| Formula | Space group | System | Functional | Remark | Result | observed |
|---|---|---|---|---|---|---|
| anti-CdI2-type Ag2O | - | - | DFT (LDA) | - | N(E) within ~0.2 eV of EF 0.609 states/eV per atom; average electron speed at the Fermi level 4.038 10⁵ m/s | - |
| Ni3Cu3Sn2 | Pm | at a pressure of 2.5 GPa | DFT-PBE | - | N(E) within ~0.2 eV of EF 0.480 states/eV per atom | - |
| PbSiCSn | Pmm2 | +1% [010] uniaxial strain | rev-vdW-DF2 | - | N(E) within ~0.2 eV of EF 0.278 states/eV per atom; average electron speed at the Fermi level 8.671 10⁵ m/s; uniaxial stress (tension positive) 0.820 GPa | - |
| VPtTe4 | P2/m | +3% biaxial strain in the (100) plane | r²SCAN+rVV10 | - | N(E) within ~0.2 eV of EF 0.480 states/eV per atom; spin polarisation near the Fermi level 27.15 %; largest single-site spin moment (m_max) 1.922 μB | - |
| Ca3Hf3Cd2C2 | P-4m2 | +3% biaxial strain in the (001) plane | LAK | doubtful: the average over energy may be far from the value at the Fermi level itself, and can even change the other way | N(E) within ~0.2 eV of EF 0.672 states/eV per atom | - |
| Au4BN2Cl | P4/mmm | same cell size and shape as Ag4BN2Cl | DFT-PBE | - | N(E) within ~0.2 eV of EF 0.191 states/eV per atom | - |
| MnO | P4_2/mmc | - | DFT-r2SCAN | not the ground state | N(E) within ~0.2 eV of EF 0.448 states/eV per atom; average electron speed at the Fermi level 3.285 10⁵ m/s; spin polarisation near the Fermi level 31.91 %; largest single-site spin moment (m_max) 3.649 μB | MnO (Fm-3m): ordered moment = 5 μB (for Mn, neutron diffraction) |
| GaBNSb | R3m | at a pressure of 3 GPa | DFT-PBEsol | - | N(E) within ~0.2 eV of EF 0.141 states/eV per atom | - |
| Ta2Nb3N5 | P-6m2 | (0001) biaxial strain, ε = -2.25% | PW91 | doubtful | N(E) within ~0.2 eV of EF 0.061 states/eV per atom | - |
| CuZnO2 | P-4m2 | - | DFT (LDA) | - | N(E) within ~0.2 eV of EF 0.589 states/eV per atom | - |
| Fe3GaN | Pm-3m | - | DFT-PBEsol | doubtful: a missing or small moment may come from starting with too little spin, or none | N(E) within ~0.2 eV of EF 1.070 states/eV per atom | - |
| Si2CGe | R3m | (0001) biaxial strain, ε = +4.5% | DFT-PBEsol | - | N(E) within ~0.2 eV of EF 0.068 states/eV per atom; energy relative to the unstrained structure 39.49 meV/atom; average in-plane normal stress (+ tensile, − compressive) 8.381 GPa | - |